Simulation summary

amorphous InGaZnO4 (cooled at 3 K/ps), O atom (bonded to 1 In, 2 Ga and 1 Zn at 1.86 to 2.23 Å), defect-free, quenched sample 7; HSE06 on r²SCAN geometries (remark: such values missed their lab check; a learned potential made the glass; the sign means little, as η is near 1); nuclear quadrupole coupling constant C_Q of ¹⁷O: 3.23 MHz
intermediate in the aqueous cleavage of the B-O bond of BF2-OSi(OH)3 (a cluster model of borosilicate glass) by OH⁻, 3 further explicit waters, etchant at 1 mol/L, associative path; at this point: adduct; B3LYP-D4/C-PCM; boron–oxygen separation along the bond to the leaving group: 1.440 angstrom
reaction Mo((CH3)3CN)2Cl2* + AlH3* → Mo((CH3)3CN)2Cl* + AlH3Cl* on Mo(110); rev-vdW-DF2 (remark: this method missed its lab check; a lower path, on which other bonds change too, may exist; the barrier may be far too high, as the path may not begin at the reactant's lowest pose); activation energy E_a (reference: reactants adsorbed separately): 0.74 eV
the gas-phase dissociation 1-C6H12⁺ → CH3CH2CH2CHCHCH2 + H⁺, parent molecule: 1-hexene; ωB97M-V//ωB97X-D3(BJ) (remark: not checked against measurements); ΔE_diss(0 K): 7.86 eV
amorphous Ga-Zn oxide (Ga:Zn = 1:1), Zn atom (neighbours O at 1.95, 1.97, 2.00 and 2.04 Å; nearest metal Ga at 2.97 Å; 2.4 Å from the defect) at an O vacancy holding one H (charge 0; as H on metal; the missing O was bonded to 2 Ga and 1 Zn; nearest metals Zn at 1.8 Å, Ga at 1.9 Å, Zn at 2.5 Å, Ga at 2.8 Å and Ga at 3.3 Å); LAK on r²SCAN geometries (remark: a learned potential made the glass; this form is never the stable one in HSE06); N_s↑ − N_s↓ in the atom's PAW sphere: 0.003 electrons; p component of the local spin magnetization in the PAW sphere: 0.002 electrons; d component of the site-projected spin magnetisation (PAW sphere): 0.002 electrons
O_i defect in amorphous In-Ga oxide, cation ratio In:Ga = 1:5, site relaxing to a peroxide at q = 0, first O: d(O–Ga) = 1.85, 2.34 Å, second O: d(O–Ga) = 1.96 Å, d(O–In) = 2.18 Å; HISS (remark: a learned potential made the glass; not checked against measurements, and a related check on crystals missed; a single hole may be bound too weakly; one site in one model; includes a lasting rearrangement of the glass); transition level ε(0/-1) measured down from the CBM: 1.61 eV; transition level ε(-1/-2) measured down from the CBM: 2.33 eV; acceptor ionization energy (0/-1): 2.66 eV; transition level ε(-1/-2) measured from the VBM: 1.94 eV
C-type scandium(III) oxide, P interstitial defect; r²SCAN; d_NN(P–O) at q = +5: 1.53 angstrom; d_NN(P–O) at q = +3: 1.61 angstrom; d_NN(P–O) at q = +1: 1.72 angstrom; d_NN(P–O) at q = -1: 1.66 angstrom
B4 zinc(II) oxide, Cu atom occupying a Zn lattice site, Q = 0, S = 1/2, point group ~Cs; DD-PBE0 on HSE06 geometries (remark: its structure isn't quite that of the measured centre); total net spin on copper atoms: 0.80 electrons; total net spin on oxygen atoms: 0.19 electrons; total net spin on zinc atoms: 0.01 electrons